DFT results

The (110) surface of Mo2GeSi3 [P4mm] (6.8 Å film) was studied in r²SCAN, where its surface energy equals 2.13 J/m2.
IrSbTe [P213] was studied in PBEsol, where its directionally averaged hole effective mass (harmonic mean) equals 0.275 mₑ.
Within r2SCAN+rVV10, NiCu₄Al₂ [R3m] is found to have a calculated band-gap energy of 0.00 eV.
A two-dimensional crystal of HfZrTaS₆ [Cm] (2-layer) was studied in HSE06+D3(BJ), where its calculated band-gap energy equals 0.00 eV.
Pd substituting for Al in Ti3Al [P63/mmc] (1 in 6) was studied in vdW-DF3-opt2, where its substitution energy E_sub equals 0.43 eV.
Cr-site Fe (site 1 of 2) in HfNb₂Cr₂N₅ [R3m] (1/8 substitution) was studied in PBEsol (remark: doubtful), where its electronic density of states near the Fermi level (within about 0.4 eV) equals 0.367 states/eV per atom, its spin polarization ratio near the Fermi energy equals -9.47 %, its total spin moment per cell equals 11.88 μ_B and its largest single-site spin moment (m_max) equals 2.019 μ_B.
RbNa₂Au₃Bi₂ [R3̄m] was studied in SevenNet-l3i5+D3(BJ) (machine-learned potential), where its cell volume per atom equals 26.9 A^3/atom.
Within PBEsol, NiPdSn₈ [C222] is found to have a calculated band-gap energy of 0.00 eV.
A neutral N monovacancy (next to 3 Mo and 3 V) in VMo₃N₄ [P6̄m2] (relative to the pure elements, supercell of 32 atoms) was studied in LDA (remark: doubtful: it includes the strain energy of another functional's geometry), where its E_f equals 3.42 eV.
Cr substituting for Ru in FeSi-type RuSi [P213] (1 in 16) was studied in r²SCAN, where its total spin moment per cell equals 2 μ_B and its largest single-site spin moment (m_max) equals 2.316 μ_B.
Ir-site Co (next to 6 Al, 4 Ir, 2 Ru and 2 Ti) in Ti₂Ru₃Ir₃Al₄ [Imm2] (1/6 substitution) was studied in HSE06, where its electronic density of states near the Fermi level (within about 0.4 eV) equals 0.181 states/eV per atom.
Within HSE06, Co-site Pt in Co₂ZrSi₂ [I4/mmm] (1/10 substitution) (remark: doubtful: it includes the strain energy of another functional's geometry) is found to have a substitution energy E_sub of -0.83 eV.
The (010) surface of ScPt2Si [Cmcm] (4.9 Å film) was studied in PBEsol, where its calculated band-gap energy equals 0.00 eV.
H substituting for O (site 1 of 3) in θ-Al2O3 [C2/m] (8.33% H) was studied in LDA, where its total spin moment per cell equals 1 μ_B and its largest single-site spin moment (m_max) equals 0.162 μ_B.
S-site Br (next to 2 Te and 1 Zr) in a sheet of ZrTeS₄ (1/48 substitution) was studied in r2SCAN+D3(BJ)-ATM (remark: doubtful: the cells may differ in a second way, such as a distortion that only some of them made, so their differences needn't come from the stated change), where its electron work function equals 4.75 eV.
Within r2SCAN+rVV10, Pb-site Bi in Mg₂PbMnO₆ [R3] (1/4 substitution) is found to have a total spin moment per cell of 11 μ_B and a largest single-site spin moment (m_max) of 2.657 μ_B.
Within r²SCAN, Ti-site Fe in baddeleyite-type TiO₂ [P2₁/c] (1/16 substitution) is found to have a substitution energy E_sub of 6.58 eV.
Within r2SCAN+D3(BJ), the Ti₂Al(001) surface [Pnma] (12.6 Å slab) is found to have an electron work function of 3.69 eV.
A neutral vanadium monovacancy (8-fold site) in V₃O₇ [Pmmn] (oxygen-rich, 40 atoms/cell) was studied in r²SCAN (remark: doubtful: it includes the strain energy of another functional's geometry), where its E_f equals 0.70 eV.
Within PBEsol, the NbRhAl₂(110) surface [P4/mmm] (6.2 Å slab) is found to have an electron work function of 4.44 eV.
A (100) slab of Y₄Al₂O (about 11 Å thick, orientation given in the ordered crystal's axes, with indium in place of the outermost yttrium) was studied in PBEsol, where its electron work function equals 3.50 eV.
Within PBEsol, the HgZn₃SSe₃(010) surface [Cm] (8.0 Å slab) is found to have a CBM depth below vacuum of 4.20 eV.
Within BEEF-vdW, the HfCoSi(001) surface [Pnma] (10.5 Å slab) is found to have a calculated band-gap energy of 0.00 eV.
A neutral O monovacancy (site 3 of 5) in V₂O₅ [Cc] (simulation box of 28 atoms) was studied in r²SCAN (remark: doubtful), where its largest single-site spin moment (m_max) equals 0.602 μ_B.
Within r²SCAN, the CaAuSb(101̄0) surface [P6₃mc] (8.1 Å slab) is found to have a surface energy of 0.80 J/m2.
Within r²SCAN, the (0001) surface of Fe7Co2 [P-3m1] (14.6 Å film) is found to have a calculated band-gap energy of 0.00 eV.
Within r²SCAN, a neutral Ta monovacancy (site 2 of 3) in ordered Ta₀.₄₃₇₅Nb₀.₅₆₂₅ [Pm3̄m] (niobium-rich, 32 atoms/cell) is found to have an E_f of 2.37 eV.
Rb₂CaSn₂Se₄ [C2/m] was studied in PBEsol, where its E_f equals -1.05 eV per atom.
K2MnCl4Br2 [I4/mmm] was studied in TM, where its net magnetic moment μ equals 0.33 Bohr magnetons per atom.
Within HSE06, the Cs₂KI₃(112̄0) surface [P3̄m1] (5.2 Å slab) is found to have a surface energy of 0.12 J/m2.
A neutral In monovacancy (site 2 of 6) in In₆GaAlN₈ [Cm] (relative to the pure elements, supercell of 32 atoms) was studied in r2SCAN+D4, where its E_f equals 6.26 eV.
Ba₃LaFe₂O₉ [P3̄m1] was studied in r²SCAN, where its lattice constant a equals 5.774 Å and its c lattice constant equals 7.292 Å.